First-principles data

GaAlBP3 (space group Cm) by DFT (r2SCAN) => vL (polycrystal) 7.934 km s⁻¹, transverse sound velocity vt of the polycrystalline aggregate 4.749 km s⁻¹, θD from the mean sound velocity 606.0 K
Fe2Mn (space group Immm) by DFT-PBEsol (remark: not the ground state; doubtful; without LO-TO splitting) => highest-frequency Γ mode without LO–TO splitting 285 cm⁻¹
LiLuNiPb (space group F-43m), +0.5% biaxial strain in the (001) plane by DFT (r2SCAN) => volume 17.4 Å³ per atom
CdMg4Se3Te2 (space group Cm) by hybrid DFT (HSE06) => theoretical energy gap 2.40 eV
wurtzite aluminum arsenide (space group P63mc), uniaxially strained by -2% along [0001] by DFT-PBEsol => theoretical energy gap 1.48 eV; vs expt.: unstrained AlAs (zincblende, F-43m): band gap = 2.13 eV (300 K, indirect)
MgVO3 (space group Cmcm) by DFT (LDA) (remark: doubtful: it includes the strain energy of another functional's geometry) => heat of formation -2.84 eV atom⁻¹
Au2CuSb (space group P4/mmm), lattice fixed to that of Au2CuBi by AM05 => theoretical energy gap 0.00 eV
SnHfS3Te (space group P3m1) by r²SCAN+rVV10 => volume 25.1 Å³ per atom